First-principles data

compound; symmetry; method; remark; result
tetragonal bismuth iron oxide Bi2FeO5; I41/a; r2SCAN+U+rVV10; -; "largest atomic moment 3.94 μB; magnetisation 0.00 T; lead of parallel spins over the best other order -75 meV per magnetic atom"
monoclinic KCaGd2Y3O5Br2Cl4; Cm; HSE06; -; "largest atomic moment 6.89 μB; magnetisation 0.00 T; lead of parallel spins over the best other order -23 meV per magnetic atom"
rhombohedral titanium molybdenum sulfide TiMo6S8; R-3; PBEsol; the magnetic order is undecided; "largest atomic moment 0.58 μB; magnetisation 0.02 T; size of the spin polarisation at Fermi level 34 %; lead of parallel spins over the best other order 0.0 meV per magnetic atom"
trigonal Ge2TaSe4; P3; r2SCAN+rVV10; -; "largest atomic moment 0.23 μB; magnetisation 0.00 T; size of the spin polarisation at Fermi level 0.00 %; lead of parallel spins over the best other order -4 meV per magnetic atom"
orthorhombic La3Co4Ni11 intermetallic; Cmmm; r2SCAN; -; "largest atomic moment 1.94 μB; size of the spin polarisation at Fermi level 40 %; lead of parallel spins over the best other order 12 meV per magnetic atom"
monoclinic lithium nickel oxide LiNiO2; Cc; r2SCAN+U; -; "largest atomic moment 0.99 μB; magnetisation 0.00 T; lead of parallel spins over the best other order -6.4 meV per magnetic atom"
rhombohedral lanthanum niobium oxide La2NbO4; R-3m; r2SCAN; the magnetic order is undecided; "largest atomic moment 0.06 μB; magnetisation 0.03 T; size of the spin polarisation at Fermi level 73 %"
AgCuMn2Cr2O8; Imm2; r2SCAN+U; -; "largest atomic moment 2.93 μB; magnetisation 0.92 T; lead of parallel spins over the best other order 12 meV per magnetic atom"